{"formula": "amorphous InGaZnO4 with a low mass density of 5.53 g cm⁻³", "case": "Ga atom (with a share of the trapped electrons; neighbours O at 1.84, 1.85 and 1.89 Å; nearest metal Zn at 2.57 Å; 1.68 Å from the defect) at an O vacancy (charge 0; the missing O was bonded to 1 In, 1 Ga and 1 Zn; nearest metals Zn at 1.4 Å, Ga at 1.7 Å, In at 1.9 Å, Zn at 2.8 Å and Zn at 3.4 Å)", "xc": "LAK on r²SCAN geometries", "remark": "such values missed their lab check; a learned potential made the glass", "NQCC C_Q for Ga-71 [MHz]": 20.7, "EFG asymmetry parameter η": 0.28}
{"formula": "amorphous In-Ga-Zn-O (In:Ga:Zn = 1:2:1)", "case": "Ga atom (bonded to 4 O at 1.83 to 1.91 Å) (the higher in coupling of 2 such), defect-free, quenched sample 3", "xc": "LAK on r²SCAN geometries", "remark": "such values missed their lab check; a learned potential made the glass", "NQCC C_Q for Ga-71 [MHz]": 22.4}
{"formula": "Os", "sg": "P63/mmc", "xc": "r²SCAN+rVV10", "energy of cohesion [eV atom⁻¹]": 8.56, "experiment": "cohesive energy = 782 kJ/mol (enthalpy of atomization)"}
{"formula": "CH3CCH_ads on nickel (111)", "xc": "optB88-vdW//rev-vdW-DF2", "remark": "the same calculation in rev-vdW-DF2 missed its lab check", "ΔE_ads (negative for stable adsorption) [eV]": -2.56, "reaction energy of formation from gaseous CH4 and gaseous H2 [eV]": 2.21}
{"formula": "Zr2P", "sg": "Cmmm", "xc": "RPBE//rev-vdW-DF2", "remark": "not checked against measurements", "formation energy from the elements (from solid Zr and black phosphorus) [eV atom⁻¹]": -1.09}
{"formula": "ZrO2:Si (Pca2₁, Si on 6.25% of cation sites)", "case": "(111) film at 0% biaxial strain, one quasi-random Zr30Si2O64 cell, uniform polarization reversal through the tetragonal structure", "xc": "HSE06 on r²SCAN+rVV10 geometries", "remark": "not checked against measurements; the reversed state isn't stable", "Eb to reach the tetragonal phase [meV per formula unit]": 7.2}
{"formula": "an O vacancy with added 2 H near the interface of orthorhombic Hf0.5Zr0.5O2(100) on amorphous SiO2", "case": "0.7 Å into the orthorhombic Hf0.5Zr0.5O2 from interface 1", "xc": "TASK", "remark": "one site in one model; the passivant doesn't stay bonded at the defect; its depth differs with its charge; the same calculation in HSE06 missed its lab check", "trap energy above the o-Hf0.5Zr0.5O2 valence band maximum, +4/+2 transition [eV]": 1.93}
{"formula": "interstitial N in a stack of amorphous HfO2 between Ti3AlC(001) electrodes", "case": "in the electrode's outer plane at interface 1, 7.2×10¹³ per cm²", "xc": "r2SCAN", "remark": "one site in one model; not checked against measurements", "formation energy with EF at the electrode Fermi level, relative to N2 molecules [eV]": -3.01}